Calculated properties

With DFT-PBEsol, we obtain for a single B adatom on Cu(111) (remark: not checked against measurements) an adsorption energy from the free atom (negative if bound) of -4.613 eV. With r2SCAN+rVV10, we obtain for a single copper adatom on Ru(0001) whose surface layer is a quarter Au (remark: this method missed its lab check on metal adatoms; the slab's magnetism may be an artefact; the added element's arrangement is assumed) an adsorption energy from the free atom (negative if bound) of -3.524 eV. With r2SCAN+rVV10, we obtain for a single molybdenum adatom on W(110) whose surface layer is a quarter Ga (remark: this method missed its lab check on metal adatoms; the added element's arrangement is assumed) an adsorption energy from the free atom (negative if bound) of -4.715 eV. With RPBE, we obtain for a single Ru adatom on Co(0001) (remark: the same calculation in r2SCAN+rVV10 missed its lab check on metal adatoms) an adsorption energy from the free atom (negative if bound) of -4.182 eV.